With HSE06, we obtain for tetragonal copper germanide Cu$_{2}$Ge(100) (P4/nmm, #129) (d$_{slab}$ = 9.2 Å) a calculated VBM–CBM gap of 0.00 eV.
Calculations on rhombohedral PbSSeSn(11$\bar{2}$0) (R3m, #160) (d$_{slab}$ = 10.5 Å) with MS1 (remark: doubtful: the cells may differ in a second way, such as a distortion that only some of them made, so their differences needn't come from the stated change) yield a conduction band minimum below the vacuum level of 3.71 eV.
Calculations on a (110) film of MnFe2PdNi2 (about 7 Å thick, with Co for the outermost Mn) with PBEsol yield a work function of 4.70 eV.
Calculations on monoclinic ordered In$_{0.75}$Ga$_{0.25}$P$_{0.25}$As$_{0.75}$(010) (Cm, #8) (d$_{slab}$ = 6.3 Å) with PBEsol yield a conduction band minimum below the vacuum level of 4.66 eV.
Calculations on orthorhombic Cu$_{2}$Se$_{3}$Si (Cmc2$_{1}$, #36) with r2SCAN yield a volume per atom of 20.7 Å^3/atom.
Calculations on tetragonal Hf-Zr-Ag compound HfZrAg(110) (P4/mmm, #123) (d$_{slab}$ = 9.0 Å) with r2SCAN yield a density of states within about 0.2 eV of the Fermi energy of 1.226 states/eV per atom.
With LDA, we obtain for VPtGa (I4mm) a density of states within about 0.4 eV of the Fermi energy of 0.794 states/eV per atom.
Calculations on Sb at the Te position (site 3 of 3) in trigonal ordered Hf$_{0.75}$Zr$_{0.25}$S$_{1.25}$Te$_{0.75}$ (P3m1, #156) (1 out of 12) with LDA yield a density of states within about 0.4 eV of the Fermi energy of 0.239 states/eV per atom.